According to DFT (r2SCAN), Ga-site-doped GaAs (F-43m) with 6.9×10²⁰ Zr atoms per cm³ (3.12% of that sublattice) (non-SOC calculation, ordered array of neutral impurities, host at its undoped r2SCAN lattice constants) (remark: not checked against measurements) has an energy of the conduction valley at L relative to the band edge (undoped host) of 0.409 eV and a change on doping in the energy of the conduction valley at L relative to the band edge of -0.006 eV.

At the r2SCAN+rVV10//rev-vdW-DF2 level, AlH(CH3)2 adsorbed on Al/Cu-terminated θ-CuAl2(101) (remark: the same calculation in rev-vdW-DF2 missed its lab check on binding energies) shows a harmonic free energy of adsorption at 10 Pa (200 °C) of -0.38 eV, a harmonic free energy of adsorption at 10 Pa (300 °C) of -0.12 eV and a harmonic free energy of adsorption at 10 Pa (400 °C) of 0.13 eV.

At the ωB97M-V/SMD//B3LYP-D4 level, aqueous Si-N acid hydrolysis of Si(NH<sub>2</sub>)<sub>3</sub>-NH<sub>2</sub> (SiN cluster model) with H<sub>3</sub>O⁺ (6 extra explicit H2O, [etchant] = 1 M, associative pathway) (remark: this method missed its lab check; ωB97M-V's Si-N barriers are far below those from measured etch rates) shows a Gibbs energy barrier at 25 °C (largest rise from the reactants or any minimum reached first, even off the path) of 38.8 kJ/mol and a log10 of the Eyring rate per bond in s⁻¹ (25 °C, 1 mol/L of etchant) of 6.0.

According to r2SCAN on HSE06 geometries, the complex formed by a substitutional silicon atom and a substitutional sulfur atom in cubic diamond (carbon) (charge -1, spin 1/2, about Cs symmetry, nucleus: C with 3 C at 1.45 to 1.53 Å and 1 S at 1.72 Å, 2.98 Å from the atom with the most spin, mean of 2 alike) has a net spin on the atom (in its Voronoi cell) of 0.021 electrons.

At the hybrid DFT (HSE06) level, the complex formed by silicon incorporated on the boron sublattice and silicon incorporated on the boron sublattice in c-boron nitride (charge-state-specific ground-state geometry) (remark: not checked against measurements) shows a relaxation volume (charge 0) of 14.4 Å³, a slope of the formation energy with tensile biaxial strain in the (001) plane (charge 0, minimum over orientations) of -593 meV/%, a slope of the formation energy with tensile biaxial strain in the (001) plane (charge 0, maximum over orientations) of -516 meV/%, a slope of the formation energy with tensile strain under uniaxial stress along [110] (charge 0, minimum over orientations) of -323 meV/% and a slope of the formation energy with tensile strain under uniaxial stress along [110] (charge 0, maximum over orientations) of -198 meV/%.

At the r2SCAN ΔSCF level, an Al atom (bonded to 4 O at 1.77 to 1.88 Å; 2.6 Å from the defect's centre; 2.5 Å into the amorphous Al2O3 from the electrode's outer plane) at H on O's site (1.0 Å outside the electrode's outer plane) in a stack of a-Al<sub>2</sub>O<sub>3</sub> between two Mo(110) contacts (6.2 extra O/nm²) (remark: atoms' shifts narrowly missed their lab check; one small model of the interface; the stack has a lower, rebuilt form; the frozen core made Al's shifts 12% off in test molecules) shows a core-level Al 2p binding-energy shift (relative to the same atom without the defect) of -0.16 eV.

According to hybrid DFT (HSE06), palladium incorporated on the magnesium sublattice in periclase (magnesium oxide) (spin magnetic moments of 0 and 1 μB in charge states +2 and +1, respectively) (remark: such energies were too low in their lab check) has a vertical emission energy if radiative (electron capture at charge +2) of 3.26 eV, a vertical photoionization energy (electron release from charge +1) of 6.22 eV, a vertical emission energy if radiative (hole capture at charge +1) of 0.32 eV and a vertical photoionization energy (hole release from charge +2) of 3.28 eV.

According to DD-r2SCAN, the complex formed by tin incorporated on the indium sublattice and nitrogen incorporated on the oxygen sublattice in bixbyite indium oxide [Ia-3] (charge-state-specific ground-state geometry) (remark: the pair may not be bound; its two charges lie on unlike sites or axes; not checked against measurements) has a transition level above valence band (+2/+1) of 1.37 eV, a pressure coefficient of the transition level's height above the valence band (+2/+1) of -6 meV/GPa and a pressure coefficient of the transition level's depth below the conduction band (+2/+1) of 41 meV/GPa.

According to DFT (r2SCAN), an intact O site in the near-interface region of HfO<sub>2</sub> on Si(001) (1.2 Å into the amorphous HfO2 from interface 2, the lower (001) face of Si against HfO2, total charge +1, reaction: H in a bond of the channel → H on the interface's O) (remark: one path at one site in one model; the reactants have a lower arrangement; only H's modes are counted; not checked against measurements) has a zero-point correction to the forward barrier (with hydrogen) of -0.084 eV, a zero-point correction to the forward barrier (with deuterium) of -0.059 eV, a zero-point correction to the reverse barrier (with hydrogen) of -0.187 eV, a zero-point correction to the reverse barrier (with deuterium) of -0.132 eV, a zero-point correction to the reaction energy (with hydrogen) of 0.103 eV and a zero-point correction to the reaction energy (with deuterium) of 0.073 eV.

At the PBEsol ΔSCF on r2SCAN+rVV10 geometries level, an O atom (bonded to C and Si, and to Hf of the surface; one of 2 alike) of intact adsorbed Si(OEt)4 on fluorinated monoclinic HfO2(-111), with 18.3 F per nm² (coverage 0.76 per nm²) (remark: not checked against measurements; the surface is metastable, as it has a lower form; a bond of the surface opens) shows a core-level O 1s binding-energy shift (relative to O bonded to C and Si in gaseous Si(OEt)4) of 2.31 eV.

At the RPBE level, a N adatom on Rh(100) (remark: not checked against measurements) shows an adsorption energy from the free atom (negative if bound) of -5.175 eV.

According to DFT (r2SCAN), diffusion of the Ti self-interstitial along the coincidence interface of C54 TiSi2(001) with N-terminated wurtzite AlN(000-1) (surface meshes matched 4:9, azimuthal rotation 0.1°, epitaxial strains in AlN of 2.5% and 1.9%, Miller indices for a < b < c) (remark: this method missed its lab check; an idealized interface; the defect's lowest form includes an antisite, and might come apart) has a migration barrier (along [110]) of 1.62 eV and a migration barrier (in the plane, perpendicular to [110]) of 1.62 eV.

According to r2SCAN+rVV10, the band of the O-H stretch of OH bonded to Ga (one mode per cell) at the reacting site before the step O-H* + O-ZnEt* → (O)2Zn* + C2H6 (earlier: ZnEt2 binds at O-H and loses Et as C2H6) on amorphous InGaZnO<sub>4</sub> with 6.9 OH/nm² (supercell cross-section 1.2 nm²) (remark: not checked against measurements; one small patch, and a learned potential made the glass) has an infrared intensity (per cell, field normal to the surface) of 6.7 km/mol.

According to r2SCAN+rVV10, ZnS in the flat-layer P6_3/mmc-type hexagonal structure (planarity imposed), 41.7% of cation sites occupied by Mg (fully relaxed Zn<sub>28</sub>Mg<sub>20</sub>S<sub>48</sub> supercell, one special quasi-random structure) (remark: the same calculation in HSE06 missed its lab check) has a calculated band gap (counting any defect levels) of 2.16 eV.

According to RPBE on r2SCAN geometries, interstitial Au in NbN [P-6m2] (remark: not checked against measurements; it pushes an atom of N off its site) has a solution energy (against bulk Au) of 12.45 eV.

At the r2SCAN+rVV10 on rescaled rev-vdW-DF2 geometries level, the Al-terminated NiAl(100) slab with Sb substituted at one Al site 2.9 Å below the surface (remark: the same calculation in rev-vdW-DF2 missed its lab check on pure metals; the clean slab may be magnetic) shows a substitution energy (Sb taken from gaseous SbH3 minus 3/2 H2, Al returned to solid Al) of 0.91 eV.

At the ωB97M-V/SMD//B3LYP-D4 with no outer waters level, aqueous [Y(C2O4)(OH)(H2O)5] (dodecahedral, singlet, ligand bound by 2 carboxyl O; ligand, in any protonation state: oxalate) shows a lowest Wiberg bond order from Y to the ligand's carboxyl O of 0.36, a highest Wiberg bond order from Y to the ligand's carboxyl O of 0.38, a Wiberg bond order from Y to hydroxide of 0.64, a lowest Wiberg bond order from Y to water of 0.25 and a highest Wiberg bond order from Y to water of 0.28.

At the LAK on r2SCAN geometries level, the nearest metal to an H on metal at an O vacancy holding two H (charge 0) in amorphous In-Zn oxide (In:Zn = 1:1) (remark: such values missed their lab check; a learned potential made the glass; some sites aren't minima in HSE06; some sites include a lasting rearrangement of the glass) shows a size of the quadrupole coupling C_Q of ⁶⁷Zn (mean over 5 sites where that is Zn) of 21.5 MHz, a size of the quadrupole coupling C_Q of ⁶⁷Zn (lowest of 5 sites where that is Zn) of 10.0 MHz, a size of the quadrupole coupling C_Q of ⁶⁷Zn (highest of 5 sites where that is Zn) of 33.7 MHz and a scatter (1σ) of the size of the quadrupole coupling C_Q of ⁶⁷Zn (over 5 sites where that is Zn) of 8.6 MHz.

According to HSE06 ΔSCF, an O atom (bonded to 2 Si at 1.61 to 1.65 Å with an angle of 138°; 3.3 Å from the defect's centre; 0.4 Å into the amorphous SiO2 from the interface) at a Si dangling bond (backed by three Si, a centre of the Pb family) (charge 0; spin moment 1 μB; 1.0 Å into the Si0.75Ge0.25 from the interface) in a stack of SiO<sub>2</sub> on (110)-oriented Si<sub>0.75</sub>Ge<sub>0.25</sub> strained to match the silicon lattice (remark: atoms' shifts narrowly missed their lab check; one small model of the interface; the mean of any spin-split line) has a core-level O 1s binding-energy shift (relative to the mean line inside the amorphous SiO2 without the defect) of -0.99 eV.

According to hybrid DFT (HSE06), Au on Ga's site in wurtzite GaN [P63mc] (charge +1, spin 3/2, about C3v symmetry, nucleus: Ga with 4 N at 1.94 to 1.96 Å, 3.23 Å from the atom with the most spin, mean of 3 alike) (remark: the isotropic part lacks core polarization) has an isotropic ⁶⁹Ga hyperfine coupling a of -17.0 MHz and an axial ⁶⁹Ga hyperfine coupling b (A∥ = a + 2b) of 0.84 MHz.

According to LAK on r2SCAN geometries, an O atom (bonded to 2 Ga and 1 Zn; 2.87 Å from the defect) at an O vacancy holding one H (charge +1; as H on metal; the missing O was bonded to 1 Ga and 3 Zn; nearest metals Zn at 1.7 Å, Zn at 2.1 Å, Ga at 2.7 Å, Zn at 2.7 Å and Ga at 3.5 Å) in amorphous In-Ga-Zn-O (In:Ga:Zn = 1:3:6) (remark: such values missed their lab check; a learned potential made the glass) has a quadrupole coupling C_Q of ¹⁷O of 4.77 MHz.

According to r2SCAN molecular dynamics, one impact of a neutral 50 eV Ar atom on bare Cu(111) (incident along the normal, on a line that passes 1.39 Å from Cu at the top and 1.43 Å from Cu at the top, slab at 0 K) (remark: one trajectory, not a mean) has a kinetic energy of the atoms that stay (at the run's end, after 702 fs) of 5.55 eV, a gain in potential energy (at the run's end, after 702 fs) of 9.44 eV and an energy carried off by the damping that stands for the surrounding solid (at the run's end, after 702 fs) of 32.57 eV.

According to PBEsol ΔSCF on r2SCAN+rVV10 geometries, a C atom (bonded to H, O and 2 C) of intact adsorbed iPrOH on clean anatase TiO<sub>2</sub>(101) surface (0.86 nm⁻² coverage) (remark: not checked against measurements) has a core-level C 1s binding-energy shift (relative to C bonded to H, O and 2 C in gaseous iPrOH) of -0.24 eV.

At the DFT (r2SCAN) level, an In atom (bonded to 6 O; 2.09 Å from the defect) at an O vacancy (charge +2; the missing O was bonded to 3 In; nearest metals In at 1.9 Å, In at 2.1 Å, In at 3.0 Å, In at 3.6 Å and In at 3.7 Å) in amorphous In-Zn oxide (In:Zn = 5:1) (remark: not checked against measurements; a learned potential made the glass; includes a lasting rearrangement of the glass; without the cell's charged background, about 0.2 eV higher per unit of positive charge; with the core hole its sign may differ) shows an initial-state In 1s binding-energy shift (relative to its element's mean in the defect-free film) of -0.05 eV and an initial-state In 1s binding-energy shift (relative to the same atom without the defect) of 0.11 eV.